First-principles data

Compound & System & Theory & Remark & Stable charge across the gap of Si0.75Ge0.25 [e] \\
\hline
O vacancy with added NH near the interface of HfO2/SiO2 on Si0.75Ge0.25(001) strained to Si & in amorphous SiO$_2$ on top of Si$_{0.75}$Ge$_{0.25}$(001), 0.1 Å away from their boundary, interface 1 & DFT-HSE06 & one site in one model; shallow levels aren't counted & 0.00 \\